Simulation summary

r²SCAN run on tetragonal CsO₄OsRb (space group I4̄, No. 82) finished: E_f = -1.46 eV/atom
OFR2 run on Ta2Ru3IrCo2 (space group Pmm2) (remark: doubtful: it includes the strain energy of another functional's geometry) finished: E_f = -0.28 eV/atom
GGA-PBEsol run on cubic AlCoPtZr (space group F4̄3m, No. 216) finished: E_f = -0.72 eV/atom
TM run on Cd3Hg3SSe5 (space group Cm) (remark: doubtful: it includes the strain energy of another functional's geometry) finished: E_f = -0.33 eV/atom
r²SCAN run on cubic Hf₃NV (space group Pm3̄m, No. 221) finished: E_f = -0.73 eV/atom
OFR2 run on monoclinic AlAu (space group P2₁/m, No. 11) finished: E_f = -0.41 eV/atom [measured: AlAu (phase not stated): formation enthalpy = -77.4 kJ/mol (assumed ordered)]
BEEF-vdW run on PtBiS (space group P213) finished: E_f = -0.30 eV/atom
GGA-PBEsol run on In2Ga3NSb4 (space group R3m) finished: E_f = 0.16 eV/atom
r²SCAN run on Ti2TaAl (space group P4/mmm) finished: E_f = -0.23 eV/atom
GAM run on rhombohedral GeSi₅ (space group R32, No. 155) finished: E_f = 0.03 eV/atom
HSE06 run on monoclinic Al₄CoHf₂ (space group Cm, No. 8) finished: E_f = -0.19 eV/atom
rSCAN run on hexagonal GeRu₃Si₂Ti₃ (space group P6̄, No. 174) (remark: doubtful: it includes the strain energy of another functional's geometry) finished: E_f = -0.85 eV/atom